Calculated properties

We ran mBJ on Ge2N2O in Cmc2_1 (+1% uniaxial strain along [010]) and found that its mean electron effective mass is 0.38 m_e.

We ran DFT-PBEsol on MgGeP2 in I-42d (+1% biaxial strain in the (001) plane) and found that its mean electron effective mass is 0.36 m_e.

When K2Li2HfS4 in C2/m (+1.12% shear strain between [010] and [001]) is calculated with GAM (remark: doubtful), the mean electron effective mass is 0.61 m_e.

We ran PBEsol+D3 on C22H32O4 in P-1 and found that its mean electron effective mass is 1.09 m_e.

When C12H24N2S2 in P-1 (at 1.5 GPa) is calculated with HISS, the mean electron effective mass is 2.67 m_e.

When Bi4Lu2O9 in C2 (on the lattice of La2Bi4O9) is calculated with DFT-r2SCAN, the mean electron effective mass is 0.75 m_e.

When C2N2O6S2 in C2/c is calculated with DFT (LDA) (remark: doubtful), the mean electron effective mass is 3.94 m_e.

We ran optB88-vdW on ReTaTe4 in Pmma (remark: doubtful) and found that its mean electron effective mass is 1.03 m_e.

When Hf3N8Si3 in C2 is calculated with GLLB-SC, the mean electron effective mass is 0.73 m_e.

We ran r²SCAN+D3(BJ)+SOC on CI3F3Si in C2/m (at 4.5 GPa) (remark: doubtful) and found that its mean electron effective mass is 0.84 m_e.

When CaBrCl (calcium bromide chloride) in Cmmm is calculated with DFT-r2SCAN, the mean electron effective mass is 0.72 m_e.

When AsLi2S4Tl in I-42m (+0.5% biaxial strain in the (100) plane) is calculated with SCAN, the mean electron effective mass is 0.87 m_e.

When ordered Mg0.5Hg0.25Zn0.25Te in Cm is calculated with DFT-HSE06, the mean electron effective mass is 0.14 m_e.

When F2STh in Pmmn is calculated with DFT-r2SCAN (remark: doubtful), the mean electron effective mass is 2.40 m_e.

When AlAuSe2 in I-42d is calculated with DFT-r2SCAN, the mean electron effective mass is 0.09 m_e.

We ran MGGAC on O5Rb4W in I4 (on the lattice of Cs4WO5) and found that its mean electron effective mass is 0.66 m_e.

We ran DFT-PBEsol on B3LiS5 in P1 and found that its mean electron effective mass is 1.19 m_e.

We ran DFT-r2SCAN on K2Fe2AlGaH12 in C2 (-1.5% biaxial strain in the (001) plane) and found that its mean electron effective mass is 1.37 m_e.

We ran DFT-r2SCAN on CaCu2SSe3Si in Cm and found that its mean electron effective mass is 0.24 m_e.

We ran TM on ordered Ga0.2Al0.8P0.8As0.2 in R3m and found that its mean electron effective mass is 0.33 m_e.

When C8H7BrO2 in P-1 (-2% biaxial strain in the (001) plane) is calculated with r²SCAN+D3(BJ) (remark: doubtful), the mean electron effective mass is 6.34 m_e.

When BaF6Te in C2/m is calculated with DFT-PBEsol (remark: doubtful), the mean electron effective mass is 1.32 m_e.

When HgO (mercury monoxide) in P3_221 (+1% uniaxial strain along [11-20]) is calculated with r²SCAN+D3(BJ), the mean electron effective mass is 2.16 m_e.

When ordered In0.2Al0.8As0.8Sb0.2 in I-4m2 is calculated with DFT-PBEsol, the mean electron effective mass is 0.09 m_e.